Simulation summary

formula, space group, system, theory, remark, energy of formation [eV]
Zr3GeO8, #121, "neutral oxygen monovacancy (4-fold site), 24-atom cell, from the pure elements", SevenNet-l3i5+D3(BJ) (machine-learned potential), -, 3.85
KNaBr2F8, #97, "neutral lithium interstitial defect, 24-atom cell, from the pure elements", revPBE+D3(BJ), doubtful: it includes the strain energy of another functional's geometry, -2.52
PaN, Fm-3m, "neutral H interstitial, 32-atom cell, Pa-rich", PET-OMat-S (machine-learned potential), -, 0.52
Co2NiSi6, #164, "neutral nitrogen interstitial defect, 36-atom cell, from the pure elements", GGA-PBE, doubtful, 1.78
rock-salt YSb, Fm-3m, "neutral Y vacancy, 32-atom cell, Y-rich", LAK, doubtful: it includes the strain energy of another functional's geometry, 4.37
K4I3Cl, #221, "neutral potassium monovacancy (next to 2 Cl and 4 I), 32-atom cell, from the pure elements", GGA-PBE, doubtful, 4.23
CuAu-ordered GaAlAs2, -, "neutral arsenic self-interstitial, 32-atom cell, from the pure elements", PBE+D4, doubtful: it includes the strain energy of another functional's geometry, 3.24
MgZnO2, #156, "neutral lithium interstitial defect, under +1.5% of biaxial strain in the (0001) plane, 36-atom cell, from the pure elements", GGA-PBEsol, doubtful: it includes the strain energy of another functional's geometry, 0.71